Task: estimate the r2SCAN+D4 result for Ga6ThTe8 (space group P-3m1).
Answer: net spin moment 0.00 μB per atom

Q: What does r2SCAN meta-GGA give for Zr3Sn2ON (space group P2/m)?
A: The net spin moment is 0.00 μB per atom.

Q: What does r2SCAN meta-GGA give for Y7ThN8 (space group P4332)?
A: The net spin moment is 0.00 μB per atom.

Task: estimate the r2SCAN meta-GGA result for MgAl6SiP8 (space group Pm).
Answer: net spin moment 0.00 μB per atom

Q: What does r2SCAN+rVV10 give for ZnV2Si21O48 (space group C2)?
A: The net spin moment is 0.00 μB per atom.

Task: estimate the r2SCAN+rVV10 result for PbSnP4N8 (space group Pc).
Answer: net spin moment 0.00 μB per atom

Task: estimate the r2SCAN meta-GGA result for Ti2InO (space group P-3m1).
Answer: net spin moment 0.00 μB per atom

Task: estimate the r2SCAN meta-GGA result for Ti7N8 (space group P4/mmm).
Answer: net spin moment 0.00 μB per atom